Computed values

Task: estimate the HSE result for V6RhSi (Pm-3).
Answer: ν (Hill average) 0.310, longitudinal wave speed cL in a polycrystal 7.209 km s⁻¹, polycrystalline transverse sound velocity 3.782 km s⁻¹ and Debye characteristic temperature from elastic data 537.1 K

Task: estimate the GGA-PBEsol result for Zr6CdGa (No. 200).
Answer: ν (Hill average) 0.262, longitudinal wave speed cL in a polycrystal 5.101 km s⁻¹, polycrystalline transverse sound velocity 2.899 km s⁻¹ and Debye characteristic temperature from elastic data 349.9 K

Q: What does GGA-PBEsol give for NaAu3TiS4 (P-43m)?
A: The ν (Hill average) is 0.351, the longitudinal wave speed cL in a polycrystal is 3.418 km s⁻¹, the polycrystalline transverse sound velocity is 1.637 km s⁻¹ and the Debye characteristic temperature from elastic data is 193.7 K.

Q: What does GGA-PBEsol give for Pd7Cd (No. 225)?
A: The ν (Hill average) is 0.370, the longitudinal wave speed cL in a polycrystal is 4.647 km s⁻¹, the polycrystalline transverse sound velocity is 2.108 km s⁻¹ and the Debye characteristic temperature from elastic data is 287.1 K.

Q: What does GGA-PBEsol give for Hf2RuRh (Fm-3m)?
A: The ν (Hill average) is 0.385, the longitudinal wave speed cL in a polycrystal is 4.415 km s⁻¹, the polycrystalline transverse sound velocity is 1.908 km s⁻¹ and the Debye characteristic temperature from elastic data is 251.7 K.

Q: What does GGA-PBEsol give for ZrIrPtNi (Pmmm)?
A: The ν (Hill average) is 0.291, the longitudinal wave speed cL in a polycrystal is 5.139 km s⁻¹, the polycrystalline transverse sound velocity is 2.788 km s⁻¹ and the Debye characteristic temperature from elastic data is 378.2 K.

Task: estimate the GGA-PBEsol result for La2Rh6BC (No. 225).
Answer: ν (Hill average) 0.346, longitudinal wave speed cL in a polycrystal 5.259 km s⁻¹, polycrystalline transverse sound velocity 2.552 km s⁻¹ and Debye characteristic temperature from elastic data 346.8 K

Q: What does SOGGA give for Ba3MgO (Pm-3m)?
A: The ν (Hill average) is 0.306, the longitudinal wave speed cL in a polycrystal is 3.225 km s⁻¹, the polycrystalline transverse sound velocity is 1.704 km s⁻¹ and the Debye characteristic temperature from elastic data is 176.9 K.

Task: estimate the GAM result for MgK2ZnF6 (No. 225).
Answer: ν (Hill average) 0.270, longitudinal wave speed cL in a polycrystal 5.925 km s⁻¹, polycrystalline transverse sound velocity 3.325 km s⁻¹ and Debye characteristic temperature from elastic data 460.5 K

Task: estimate the DFT-LDA result for BaTiF6 (barium hexafluorotitanate) (No. 225).
Answer: ν (Hill average) 0.353

Task: estimate the GGA-PBEsol result for Rb2SBr6 (No. 225).
Answer: ν (Hill average) 0.277, longitudinal wave speed cL in a polycrystal 2.423 km s⁻¹, polycrystalline transverse sound velocity 1.347 km s⁻¹ and Debye characteristic temperature from elastic data 142.8 K

Task: estimate the HSE result for MgZr3N (No. 221).
Answer: ν (Hill average) 0.260, longitudinal wave speed cL in a polycrystal 6.528 km s⁻¹, polycrystalline transverse sound velocity 3.717 km s⁻¹ and Debye characteristic temperature from elastic data 467.4 K